compound  case  theory  remark  result
non-crystalline InGaZnO4 formed by cooling at 270 kelvin per picosecond  O atom (bonded to 3 In; 3.24 Å from the defect) at an O vacancy (charge 0; the missing O was bonded to 1 In, 1 Ga and 2 Zn; nearest metals Ga at 1.7 Å, In at 1.8 Å, Zn at 2.5 Å, Zn at 2.6 Å and Ga at 3.4 Å)  LAK on r²SCAN geometries  such values missed their lab check; a learned potential made the glass  quadrupole coupling C_Q of ¹⁷O 2.88 MHz
α-cristobalite SiO2(101) with 2.4 OSiMe3 and 2.4 OH per nm²  C atom (in C5H8O2; bonded to H and 2 C) of reacted acetylacetone (enol) (turned into C6H11O2 (with CH3 from the slab, on Si)), coverage 0.61 per nm²  HSE06 ΔSCF on r²SCAN+rVV10 geometries  not checked against measurements; one of several forms of this termination; other products may be lower  core-level C 1s binding-energy shift (relative to C bonded to H and 2 C in gaseous Hacac) -1.73 eV